Calculated properties

r²SCAN+SOC predicts that the (11-20) surface of PdSn [P6_3/mmc, #194] (d_slab = 4.1 Å) (remark: doubtful) has an electronic density of states near the Fermi level (within about 0.2 eV) of 0.605 states/eV per atom.
r²SCAN+rVV10 predicts that the (101) surface of Pd2Ge [I4/mmm, #139] (d_slab = 13.3 Å) has an electronic density of states near the Fermi level (within about 0.2 eV) of 0.279 states/eV per atom.
MS-B86bl predicts that the (100) surface of SrPd2Sb2 [P4/nmm] (6.9 Å film) has an electronic density of states near the Fermi level (within about 0.2 eV) of 0.678 states/eV per atom.
rev-vdW-DF2 gives TiNbWAl [P4mm, #99] an electronic density of states near the Fermi level (within about 0.2 eV) of 0.558 states/eV per atom and a mean carrier speed at the Fermi energy of 2.692 10⁵ m/s.
WC predicts that K2VBr6 [C2/m, #12] has an electronic density of states near the Fermi level (within about 0.2 eV) of 0.720 states/eV per atom, a spin polarization around the Fermi energy of 100 % and a max. atomic spin moment m_s of 1.044 μ_B.
WC gives the (10-10) surface of CaCu2Si [P6_3/mmc, #194] (d_slab = 10.5 Å) (remark: doubtful) an electronic density of states near the Fermi level (within about 0.2 eV) of 0.457 states/eV per atom.
vdW-DF3-opt1 gives the (0001) surface of Au3Cu3Ga [P6_3/m, #176] (d_slab = 9.0 Å) an electronic density of states near the Fermi level (within about 0.2 eV) of 0.291 states/eV per atom.
DFT (PBEsol) predicts that the (101) surface of Hf2CN [I41/amd] (8.1 Å film) has an electronic density of states near the Fermi level (within about 0.2 eV) of 0.184 states/eV per atom.
hybrid DFT (HSE06) predicts that LaAg2Si2 [I4/mmm, #139] has an electronic density of states near the Fermi level (within about 0.2 eV) of 0.209 states/eV per atom.
AM05 predicts that the (010) surface of YSc5S6 [C2/m] (16.5 Å film) has an electronic density of states near the Fermi level (within about 0.2 eV) of 0.458 states/eV per atom.
DFT (r2SCAN) gives the (010) surface of Ba3Ge4 [Immm, #71] (d_slab = 5.0 Å) an electronic density of states near the Fermi level (within about 0.2 eV) of 0.735 states/eV per atom.
DFT (LDA) predicts that a film with its surfaces parallel to the (001) planes of CoPt (about 7 Å thick, with palladium in place of the outermost platinum) has an electronic density of states near the Fermi level (within about 0.2 eV) of 1.131 states/eV per atom, a spin polarization around the Fermi energy of -56.71 % and a max. atomic spin moment m_s of 1.760 μ_B.
r²SCAN+rVV10 predicts that the (11-20) surface of NiBiTe [P3m1] (16.0 Å film) has an electronic density of states near the Fermi level (within about 0.2 eV) of 0.434 states/eV per atom.
DFT (PBEsol) gives La2Pd2Ge [P4/mbm] an electronic density of states near the Fermi level (within about 0.2 eV) of 0.626 states/eV per atom.
r²SCAN+SOC predicts that the (110) surface of BaMg3 [Fm-3m] (5.5 Å film) (remark: doubtful) has an electronic density of states near the Fermi level (within about 0.2 eV) of 0.886 states/eV per atom.
vdW-DF2 predicts that the (111) surface of Ni6Zn2C [Fm-3m, #225] (d_slab = 16.6 Å) has an electronic density of states near the Fermi level (within about 0.2 eV) of 0.411 states/eV per atom.
mBEEF predicts that a film with its surfaces parallel to the (10-11) planes of RhPt (thickness ≈ 9 Å, indexed as {533} in the underlying cubic cell) has an electronic density of states near the Fermi level (within about 0.2 eV) of 1.609 states/eV per atom.
r²SCAN+SOC gives the (010) surface of Pt7Cu4 [P-1] (4.6 Å film) an electronic density of states near the Fermi level (within about 0.2 eV) of 1.173 states/eV per atom.
DFT (r2SCAN) gives Ti4WMn5 [P4/mmm, #123] (remark: doubtful) an electronic density of states near the Fermi level (within about 0.2 eV) of 0.639 states/eV per atom, a spin polarization around the Fermi energy of -60.49 % and a max. atomic spin moment m_s of 1.623 μ_B.
DFT (PBEsol) predicts that the (110) surface of Nb2W6Mo3 [C2/m, #12] (d_slab = 4.4 Å) has an electronic density of states near the Fermi level (within about 0.2 eV) of 1.041 states/eV per atom.
r²SCAN+SOC predicts that the (100) surface of ZrCu2Si2 [I4/mmm, #139] (d_slab = 7.4 Å) has an electronic density of states near the Fermi level (within about 0.2 eV) of 0.531 states/eV per atom.
HISS+SOC predicts that a (100) film of TaV5C4 (about 12 Å thick (on the ordered crystal's own axes), with W for the outermost V) has an electronic density of states near the Fermi level (within about 0.2 eV) of 0.345 states/eV per atom.
r²SCAN+rVV10 predicts that the (10-10) surface of WRu5 [P-62m, #189] (d_slab = 12.2 Å) has an electronic density of states near the Fermi level (within about 0.2 eV) of 1.060 states/eV per atom.
hybrid DFT (HSE06) predicts that the (11-20) surface of Hf3TiP4 [P3m1, #156] (d_slab = 9.0 Å) has an electronic density of states near the Fermi level (within about 0.2 eV) of 0.386 states/eV per atom.
vdW-DF-C09 predicts that the (101) surface of Mg4AlSn [P4/mmm, #123] (d_slab = 11.6 Å) (remark: doubtful) has an electronic density of states near the Fermi level (within about 0.2 eV) of 0.447 states/eV per atom.
optB88-vdW predicts that a (10-10) film of YRhZn (about 12 Å thick (on the ordered crystal's own axes), with Ir for the outermost Rh) has an electronic density of states near the Fermi level (within about 0.2 eV) of 0.398 states/eV per atom.
MS1 predicts that CuInGa3 [P2_1/m, #11] has an electronic density of states near the Fermi level (within about 0.2 eV) of 0.321 states/eV per atom.
v2-sregTM predicts that the (0001) surface of Ta2Mo5 [R-3m, #166] (d_slab = 19.3 Å) has an electronic density of states near the Fermi level (within about 0.2 eV) of 0.607 states/eV per atom.
DFT (LDA) predicts that FeIr2Ni [I-4m2, #119] has an electronic density of states near the Fermi level (within about 0.2 eV) of 1.349 states/eV per atom, a mean carrier speed at the Fermi energy of 2.679 10⁵ m/s, a spin polarization around the Fermi energy of -20.61 % and a max. atomic spin moment m_s of 2.154 μ_B.
hybrid DFT (HSE06) gives the (100) surface of LaCu2 [I4_1/amd, #141] (d_slab = 11.9 Å) an electronic density of states near the Fermi level (within about 0.2 eV) of 0.431 states/eV per atom.
DFT (r2SCAN) gives IrRhCoCu [P3m1, #156] an electronic density of states near the Fermi level (within about 0.2 eV) of 0.637 states/eV per atom, a mean carrier speed at the Fermi energy of 4.925 10⁵ m/s, a spin polarization around the Fermi energy of -14.65 %, a VRH shear modulus G of 105.1 GPa, a Hill Young's modulus E_H of 275.5 GPa and a single-crystal elastic constant C11 of 439.6 GPa.
r²SCAN+rVV10 gives the (101) surface of MnNi2 [I4_1/amd, #141] (d_slab = 10.4 Å) an electronic density of states near the Fermi level (within about 0.2 eV) of 0.628 states/eV per atom and a max. atomic spin moment m_s of 4.127 μ_B.